Computed values

Compound & Space group & System & Functional & Remark & Result \\
\hline
monoclinic ZrO$_2$ & - & C-N pair ($\mathrm{C_{O}}$–$\mathrm{N_{O}}$), charge 0, spin 1/2, on the O site with 4 Zr at a mean 2.21 Å and the O site with 3 Zr at a mean 2.09 Å, about C1 symmetry, nucleus: O with 4 Zr at 2.12 to 2.28 Å, 3.4 Å from the atom with the most spin & r²SCAN on HSE06 geometries & this charge is never the stable one & ¹⁷O C$_Q$ -0.99 MHz; Voronoi spin population of the atom 0.017 electrons \\
InGaZnO4 & P2/m & Ga on Zn's site next to Li on Zn's site, Ga and Zn ordered in rows, charge +1, spin 1/2, about C1 symmetry, nucleus: O with 1 Ga at 1.92 Å, 1 Li at 2.01 Å and 1 Zn at 2.04 Å, with the most spin & r²SCAN on HSE06 geometries & - & ¹⁷O C$_Q$ -11.4 MHz; Voronoi spin population of the atom 0.732 electrons \\
alpha-Al$_2$O$_3$ & R$\bar{3}$c, No. 167 & Hf-vacancy pair ($\mathrm{Hf_{Al}}$–$\mathrm{V_{O}}$), charge -2, spin 1/2, about C1 symmetry, nucleus: O with 4 Al at 1.88 to 1.93 Å, 3.38 Å from the atom with the most spin & HSE06 & the sign means little, as η is near 1 & ¹⁷O C$_Q$ 2.11 MHz; quadrupole asymmetry parameter 0.97 \\
rutile TiO2 & P42/mnm & Os on Ti's site, charge +1, spin 3/2, about D2h symmetry, nucleus: O with 1 Os at 1.94 Å and 2 Ti at 2.00 to 2.01 Å, 1.94 Å from the atom with the most spin, mean of 4 alike & r²SCAN on HSE06 geometries & - & ¹⁷O C$_Q$ -3.28 MHz; Voronoi spin population of the atom 0.154 electrons \\
C-type Y$_2$O$_3$ & - & Sc incorporated on the Y sublattice ($\mathrm{Sc_{Y}}$), charge +1, spin 1/2, on the Y site with 6 O at a mean 2.28 Å, about C1 symmetry, nucleus: O with 1 Sc at 2.29 Å and 3 Y at 2.34 to 2.64 Å, with the most spin & r²SCAN on HSE06 geometries & - & ¹⁷O C$_Q$ -11.6 MHz; Voronoi spin population of the atom 0.634 electrons \\
AlN & - & C-O pair ($\mathrm{C_{N}}$–$\mathrm{O_{N}}$), charge +1, spin 1/2, about C1 symmetry, nucleus: O with 4 Al at 1.93 to 1.96 Å, part of the defect, 3.13 Å from the atom with the most spin & PBEsol on HSE06 geometries & the sign means little, as η is near 1 & ¹⁷O C$_Q$ -0.45 MHz \\
wurtzite OZn & - & substitutional Tc on the Zn site, charge +2, spin 1/2, about Cs symmetry, nucleus: O with 3 Zn at 2.02 Å and 1 Tc at 2.09 Å, 2.09 Å from the atom with the most spin & DD-PBE0 on HSE06 geometries & the ground state is unsure & ¹⁷O C$_Q$ -2.09 MHz; Voronoi spin population of the atom 0.032 electrons \\
ZrSiO$_4$ & I4$_1$/amd, No. 141 & F-P pair ($\mathrm{F_{O}}$–$\mathrm{P_{Si}}$), charge +1, spin 1/2, about Cs symmetry, nucleus: O with 1 Si at 1.65 Å and 2 Zr at 2.18 to 2.25 Å, 2.57 Å from the atom with the most spin & r²SCAN on HSE06 geometries & this charge is never the stable one & ¹⁷O C$_Q$ 2.83 MHz; Voronoi spin population of the atom 0.066 electrons \\